Calculated properties

crystal & space group & system & method & closest boron–tellurium distance, charge state +4 [angstrom] & displacement of B from the lattice site in charge state +4 [angstrom] & closest boron–cadmium distance, charge state +3 [angstrom] & displacement of B from the lattice site in charge state +3 [angstrom] & closest boron–tellurium distance, charge state +2 [angstrom] & displacement of B from the lattice site in charge state +2 [angstrom] \\
\hline
ordered Mg0.75Cd0.25Te & P-43m & B atom occupying a Te lattice site, ordered alloy & r²SCAN+rVV10 & 2.29 & 2.99 & 2.21 & 2.89 & 2.28 & 2.15 \\